First-principles data

Calculations on Se4TeZn5 in #119 (+2% biaxial strain parallel to (100)) with r2SCAN+D4 yield an elastic strain energy of 6.966 meV atom⁻¹ and a mean in-plane normal stress in the tension-positive convention of 2.328 GPa.

With SCAN+rVV10, we obtain for InGa3Te3S in P3m1 (-1% biaxial strain in the (0001) plane) an elastic strain energy of 1.573 meV atom⁻¹ and a mean in-plane normal stress in the tension-positive convention of -0.881 GPa.

Calculations on ε-indium monoselenide (uniaxial strain ε = +1.6% along [0001]) with rVV10 yield an elastic strain energy of 0.757 meV atom⁻¹ and an axial stress under uniaxial loading (tensile positive) of 0.447 GPa.

Calculations on Cu2In in C2/c (+2.4% biaxial strain in the (010) plane) with CHGNet 0.3.0 (machine-learned potential) yield an elastic strain energy of 4.266 meV atom⁻¹ and a mean in-plane normal stress in the tension-positive convention of 1.821 GPa.

Calculations on Al2BGaN4 in #82 (-1% biaxial strain parallel to (001)) with DFT (PBEsol) yield an elastic strain energy of 2.176 meV atom⁻¹ and a mean in-plane normal stress in the tension-positive convention of -3.523 GPa.

Calculations on AlInN4Sc2 in #6 (+1.5% biaxial strain parallel to (010)) with DFT (PBEsol) yield an elastic strain energy of 3.658 meV atom⁻¹ and a mean in-plane normal stress in the tension-positive convention of 3.149 GPa.

With r2SCAN meta-GGA, we obtain for AsMg4P2Rb in #123 (uniaxial strain ε = +3.6% along [100]) an elastic strain energy of 8.686 meV atom⁻¹ and an axial stress under uniaxial loading (tensile positive) of 3.046 GPa.

Calculations on tetragonal lanthanum niobate (uniaxial strain ε = -3% along [001]) with PET-OMat-S (machine-learned potential) yield an elastic strain energy of 5.240 meV atom⁻¹ and an axial stress under uniaxial loading (tensile positive) of -3.935 GPa.

With rev-vdW-DF2, we obtain for t-selenium (uniaxial strain ε = +1% along [0001]) an elastic strain energy of 0.482 meV atom⁻¹ and an axial stress under uniaxial loading (tensile positive) of 0.604 GPa.

Calculations on Al2GaLu2N5 in #166 (uniaxial strain ε = -2.4% along [1-100]) with DFT (PBEsol) yield an elastic strain energy of 5.901 meV atom⁻¹ and an axial stress under uniaxial loading (tensile positive) of -7.726 GPa.

With r2SCAN meta-GGA, we obtain for LaO4Y in #1 (+4.5% biaxial strain in (010), no Poisson relaxation) an elastic strain energy of 39.42 meV atom⁻¹ and a mean in-plane normal stress in the tension-positive convention of 8.819 GPa.

Calculations on AgTi3 in #223 (-2% biaxial strain parallel to (001)) with PET-OMat-S (machine-learned potential) yield an elastic strain energy of 10.69 meV atom⁻¹ and a mean in-plane normal stress in the tension-positive convention of -5.133 GPa.

With DFT-LDA, we obtain for Br5GaK4 in #79 (+3% biaxial strain parallel to (001)) an elastic strain energy of 7.749 meV atom⁻¹ and a mean in-plane normal stress in the tension-positive convention of 1.404 GPa.

Calculations on rhombohedral zinc indium sulfide (+0.5% biaxial strain parallel to (0001)) with optB88-vdW+U yield an elastic strain energy of 0.338 meV atom⁻¹ and a mean in-plane normal stress in the tension-positive convention of 0.575 GPa.

With DFT (PBEsol), we obtain for lead(IV) sulfide in #140 (uniaxial strain ε = +3.6% along [100]) an elastic strain energy of 3.462 meV atom⁻¹ and an axial stress under uniaxial loading (tensile positive) of 1.369 GPa.

Calculations on HfS3 in P21/m (+3% uniaxial strain along [010]) with r2SCAN+D3(BJ) yield an elastic strain energy of 8.530 meV atom⁻¹ and an axial stress under uniaxial loading (tensile positive) of 4.397 GPa.

With r2SCAN+D3(BJ)-ATM, we obtain for orthorhombic lanthanum scandate in #62 (uniaxial strain ε = -1.2% along [010]) an elastic strain energy of 1.307 meV atom⁻¹ and an axial stress under uniaxial loading (tensile positive) of -2.671 GPa.

Calculations on β-NaFeO2-type magnesium silicon nitride (+2.25% biaxial strain in (100), no Poisson relaxation) with DFT-LDA yield an elastic strain energy of 13.31 meV atom⁻¹ and a mean in-plane normal stress in the tension-positive convention of 9.301 GPa.

With DFT-LDA, we obtain for WO3 in Pm-3m (+2.25% shear strain between [001] and [110]) an elastic strain energy of 1.476 meV atom⁻¹ and a σ_shear of 1.547 GPa.

Calculations on CuNbO3 in #12 (+1.5% biaxial strain parallel to (100)) with DFT (PBEsol) yield an elastic strain energy of 1.674 meV atom⁻¹ and a mean in-plane normal stress in the tension-positive convention of 1.298 GPa.

With r2SCAN meta-GGA, we obtain for In4AlGaP2As4 in Cm (+1.5% biaxial strain in the (001) plane, other dimensions held) an elastic strain energy of 5.655 meV atom⁻¹ and a mean in-plane normal stress in the tension-positive convention of 2.274 GPa.

Calculations on Al2AsIn2N2P in #25 (+2% biaxial strain parallel to (100)) with MACE-MPA-0 (machine-learned potential) (remark: doubtful: it relaxed to a cell whose proportions differ from the given one's by over 8%) yield an elastic strain energy of 5.451 meV atom⁻¹ and a mean in-plane normal stress in the tension-positive convention of 2.478 GPa.

With HSE12, we obtain for CaFe2Si2 in #139 (uniaxial strain ε = -1% along [100]) (remark: doubtful) an elastic strain energy of 0.689 meV atom⁻¹ and an axial stress under uniaxial loading (tensile positive) of -1.291 GPa.

With MACE-MPA-0 (machine-learned potential), we obtain for PbNb2O6 in C2/m (-3% biaxial strain in the (001) plane) an elastic strain energy of 14.28 meV atom⁻¹ and a mean in-plane normal stress in the tension-positive convention of -4.840 GPa.